Computed values

Formula, Space group, Functional, Average DOS within approximately ±0.4 eV of the Fermi level [states/eV per atom]
Ni6CuIn3Au2, Pmm2, DFT (r2SCAN), 0.641